Calculated properties

PET-OMAD-S (machine-learned potential) predicts that NbW [Pm-3m] has a polycrystalline shear wave velocity of 2.125 km/s and a ΘD (elastic) of 279.9 K.

PW91 predicts that YGaN2 [P-4m2] (+1.5% biaxial strain in the (110) plane, other dimensions held) has a me* of 0.21 m_e.

DFT-LDA gives rhombohedral BaTiO3 [R3m] (+3% uniaxial strain along [0001], other dimensions held) a ΔE vs. the undeformed cell of 8.572 meV/atom and a uniaxial stress σ (positive in tension) of 7.409 GPa.

PET-OMAD-S (machine-learned potential) gives fluorite-type NiSi2 (+4.5% shear strain between [001] and [110]) (remark: without LO-TO splitting) a highest Γ-point phonon frequency of 335 cm^-1.